Within PBE, the (110) facet of TiSi (space group Fm-3m) (8.9 Å thick film) is found to have a vacuum work function of 4.20 eV.